- Ag₁₀Si₄O₁₃ (P-1, No. 2), boron on the silicon site, Wyckoff 2i, x = 0.22, y = 0.58, z = 0.75, at equilibrium with the decomposition phases: r2SCAN with HSE06 band edges (remark: further charges may be stable) defect formation energy with EF halfway between the VBM and CBM 0.57 eV
- BaMgO₂ (P4/nmm, No. 129), barium vacancy, under the most favorable growth conditions for the defect: r2SCAN with HSE06 band edges (remark: further charges may be stable) defect formation energy with EF halfway between the VBM and CBM 0.81 eV
- Tb3Cu3Sb4 (I-43d), (100) surface, ending in half a plane of Tb2Cu2 over 2 Sb: DFT (r2SCAN) (remark: 4f levels left out) computed surface band gap 0.25 eV
- GeVO₄ (Cmmm, No. 65), (110)-oriented surface, outermost layer O, subsurface Ge, from the bulk band edges: hybrid DFT (HSE06) E_vac − E_VBM 8.9 eV